Simulation summary

When trigonal AgAlCu (P3m1, no. 156) is calculated with MACE-MPA-0 (machine-learned potential), the lowest optical phonon at the zone centre (negative if imaginary) is 77.38 cm⁻¹.
When trigonal GdN$_{3}$Y$_{2}$ (P$\bar{3}$m1, no. 164) is calculated with SevenNet-l3i5+D3(BJ) (machine-learned potential), the lowest optical phonon at the zone centre (negative if imaginary) is 98.15 cm⁻¹.